* elemental silicon, Al_Si–In_Si pair, total spin moment of 0 μB in the 0 charge state and 1 μB in the -1 charge state: HISS (remark: such values missed their lab check) vertical emission energy for recombination of a conduction band electron with the defect in charge state 0 0.33 eV, E_abs for electron photoemission to the conduction band from q = -1 (vertical) 0.88 eV, E_em for hole capture at q = -1 (vertical, if radiative) 0.53 eV, vertical optical transition energy for hole ionization at q = 0 1.09 eV
* an O vacancy with added 2 F near the interface of amorphous La2O3 on amorphous HfO2, 0.5 Å into the amorphous HfO2 from interface 1: HSE06 (remark: one site in one model; its depth differs with its charge) total spin moment in charge state +2 0.00 μ_B